When the (100) surface of KAuTe2 in P4/mbm (8.0 Å film) is calculated with LDA, the conduction band minimum below the vacuum level is 4.60 eV. We ran HSE06 on the CdHg₂S₃ (100) surface in Imm2 (12.4 Å thick film) and found that its conduction band minimum below the vacuum level is 4.68 eV. When the NaCd₄P₃ (112̄0) surface in R3̄m (10.8 Å thick film) is calculated with sX-LDA, the conduction band minimum below the vacuum level is 4.58 eV. We ran MS-PBEl on the InSb₂Se (010) surface in P1̄ (13.9 Å thick film) and found that its conduction band minimum below the vacuum level is 3.88 eV. We ran PBEsol on the SrY₂F₈ (001) surface in C2 (5.1 Å thick film) and found that its conduction band minimum below the vacuum level is 1.50 eV. We ran r2SCAN+D3(BJ)-ATM on the RbSnCl₂I (110) surface in P2₁/m (9.2 Å thick film) and found that its conduction band minimum below the vacuum level is 2.80 eV. We ran HISS on the NaSO₄ (001) surface in P1̄ (17.3 Å thick film) and found that its conduction band minimum below the vacuum level is 1.45 eV. When a two-dimensional crystal of titanium dichloride in R3m (3-layer) is calculated with TASK, the conduction band minimum below the vacuum level is 3.13 eV. We ran r2SCAN on the Cs₂AuCuSe₂ (010) surface in C2/m (10.8 Å thick film) and found that its conduction band minimum below the vacuum level is 0.77 eV. We ran HSE06 on the In₃Al₂NP₄ (010) surface in Cm (5.9 Å thick film) and found that its conduction band minimum below the vacuum level is 4.30 eV. We ran rMS-RPBEl on the (001) surface of PdTeI in P42/mmc (11.2 Å film) and found that its conduction band minimum below the vacuum level is 5.20 eV. We ran HSE06 on the Rb₂Hg₂SnI₄ (101) surface in I4/mmm (6.3 Å thick film) and found that its conduction band minimum below the vacuum level is 3.36 eV. We ran HSEsol on a two-dimensional crystal of phosphorus in P3̄m1 (2-layer) and found that its conduction band minimum below the vacuum level is 4.29 eV. We ran optB88-vdW on the (010) surface of Ba2HgAsSb in P21/m (7.1 Å film) and found that its conduction band minimum below the vacuum level is 3.25 eV. When a two-dimensional crystal of USbAsO₆ in Cm (2-layer) is calculated with HISS (remark: doubtful), the conduction band minimum below the vacuum level is 2.94 eV. We ran HLE17 on the (010) surface of SrAgBiSe3 in P21/m (8.4 Å film) and found that its conduction band minimum below the vacuum level is 4.63 eV. We ran PBEsol on the ordered Ge₀.₅Si₀.₅O₂ (010) surface in Cmmm (9.2 Å thick film) and found that its conduction band minimum below the vacuum level is 5.53 eV. We ran N12 on a two-dimensional crystal of In₅Ga₃Te₂Se₆ in Cm (2-layer) (remark: doubtful) and found that its conduction band minimum below the vacuum level is 4.10 eV. When the indium sulphide (010) surface in Fddd (5.4 Å thick film) is calculated with HSE06, the conduction band minimum below the vacuum level is 3.71 eV. When the LiVSi₂O₆ pyroxene (001) surface (9.9 Å thick film) is calculated with r2SCAN+D3(BJ), the conduction band minimum below the vacuum level is 5.11 eV. We ran r2SCAN on the YLuS₃ (110) surface in Cmcm (14.3 Å thick film) and found that its conduction band minimum below the vacuum level is 4.42 eV. When the Zn₂Ge₃O₈ (100) surface in C2/m (4.8 Å thick film) is calculated with LDA, the conduction band minimum below the vacuum level is 3.88 eV. We ran HSE06 on the Li₆S₂Se (101) surface in I4/mmm (15.8 Å thick film) and found that its conduction band minimum below the vacuum level is 1.38 eV. We ran HSE06 on the (110) surface of Sr2PtH6 in Cmce (5.1 Å film) and found that its conduction band minimum below the vacuum level is 1.61 eV. We ran N12 on the ordered Mg₀.₅Hg₀.₅Te (110) surface in I4̄2d (6.8 Å thick film) and found that its conduction band minimum below the vacuum level is 3.50 eV. We ran LDA on a two-dimensional crystal of ordered Zr₀.₅Ti₀.₅I₂ in Cm (2-layer) (remark: doubtful) and found that its conduction band minimum below the vacuum level is 3.85 eV. When a (010)-oriented film of calcium magnesium oxide (roughly 9 Å in thickness, outermost Mg sites occupied by Cd) is calculated with r2SCAN, the conduction band minimum below the vacuum level is 1.46 eV. When the YPdAs (112̄0) surface in P6₃mc (6.4 Å thick film) is calculated with HSE06 (remark: doubtful: this k-mesh is coarse for a metal), the conduction band minimum below the vacuum level is 3.85 eV. When the Mg₂BiN (112̄0) surface in R3̄m (6.6 Å thick film) is calculated with r2SCAN, the conduction band minimum below the vacuum level is 3.60 eV. When a (11-20) film of FrZnBi (about 9 Å thick, with Sb for the outermost Bi) is calculated with r2SCAN, the conduction band minimum below the vacuum level is 2.40 eV. When the sodium bisulfide (112̄0) surface in R3m (6.6 Å thick film) is calculated with PBEsol, the conduction band minimum below the vacuum level is 2.27 eV. We ran HSE12s on the gallium antimonide (112̄0) surface in R3̄m (8.7 Å thick film) and found that its conduction band minimum below the vacuum level is 4.07 eV. In the lab, GaSb (cubic, F-43m) shows an electron affinity of 4.06 eV (300 K).